First-principles data

According to PET-OMAD-S (machine-learned potential), monoclinic Sn$_4$SeTe$_3$ [C2/m, monoclinic] has a formation energy of -0.33 eV per atom.